Formula	Case	Method	Remark	Surface reaction barrier starting from the adsorbed state [eV]
bare W(110) surface	reaction [C4H9S]* + Mo(PhEt)2 → [C4H9S]Mo(PhEt)* + PhEt (Mo(PhEt)2 = bis(ethylbenzene)molybdenum) at a full inhibitor layer of butanethiol (bound by BuSH → C4H9S* + ½ H2; 6.1 per nm²), less one molecule per cell,, 1.48 nm² supercell	optB88-vdW//r2SCAN+rVV10	not checked against measurements; from a constrained structure, not a true saddle; the reference layer relaxed to a lower form	5.76